Calculated properties

Calculations on manganese(II) oxide (MnO) (R3̄m) with r2SCAN+U yield a net magnetic moment μ of 0.00 μB per atom. Calculations on Sr₄Co₃RuO₁₂ (P2/m) with r2SCAN+U yield a net magnetic moment μ of 0.00 μB per atom. With r²SCAN, we obtain for Ca₂La₂O₅ (P2₁/c) a net magnetic moment μ of 0.00 μB per atom. With r²SCAN, we obtain for Ba₂Ti₂Te₅ (P1̄) a net magnetic moment μ of 0.00 μB per atom. With r2SCAN+U, we obtain for CaNiIn₂O₅ (Pbam) (remark: the magnetic order is undecided) a net magnetic moment μ of 0.00 μB per atom. Calculations on LuCuO₃ (Pnma) with HSE06 yield a net magnetic moment μ of 0.00 μB per atom. Calculations on Zr₃PtB₃ (P2/m) with r²SCAN yield a net magnetic moment μ of 0.00 μB per atom. Calculations on Fe₂CuAuP₂ (Pm) with r2SCAN+rVV10 yield a net magnetic moment μ of 0.00 μB per atom. Calculations on TiCo₂H₆ (Immm) with r²SCAN yield a net magnetic moment μ of 0.00 μB per atom. With r²SCAN, we obtain for Mn₂IrPd₂Cu (P4/mmm) a net magnetic moment μ of 0.00 μB per atom. Calculations on TlSn₂Sb (Pmmn) with r2SCAN+rVV10 yield a net magnetic moment μ of 0.00 μB per atom. Calculations on NbFe6Al5 (P2/m) with r²SCAN yield a net magnetic moment μ of 0.00 μB per atom. Calculations on bismuth niobate (BiNbO₄) (C222₁) with r²SCAN yield a net magnetic moment μ of 0.00 μB per atom. With r²SCAN, we obtain for CeYPaO₆ (Imm2) a net magnetic moment μ of 0.00 μB per atom. Calculations on NiIn₂O₅ (P4₂/mbc) with r2SCAN+U yield a net magnetic moment μ of 0.00 μB per atom. Calculations on CuAuGeSe₃ (Fdd2) with r2SCAN+rVV10 yield a net magnetic moment μ of 0.00 μB per atom. With PBEsol, we obtain for Mn₂FeAl₃ (P3̄m1) a net magnetic moment μ of 0.70 μB per atom. Calculations on InGaGe₂Te (Imma) with r2SCAN+rVV10 yield a net magnetic moment μ of 0.00 μB per atom. With r²SCAN, we obtain for ScFe (P6/mmm) a net magnetic moment μ of 0.00 μB per atom. With HSE06, we obtain for La₂CuTi₄O₁₂ (Cmmm) a net magnetic moment μ of 0.00 μB per atom. With r²SCAN, we obtain for Li₂Y₂FeS₅ (Cm) (remark: the magnetic order is undecided) a net magnetic moment μ of 0.00 μB per atom. Calculations on LaYNi₂Te₅ (P1) with r2SCAN+rVV10 yield a net magnetic moment μ of 0.00 μB per atom. With r²SCAN, we obtain for Ba6Hf3TaMoTcO18 (Pm) a net magnetic moment μ of 0.00 μB per atom. With r²SCAN, we obtain for PdB (P-3) a net magnetic moment μ of 0.00 μB per atom.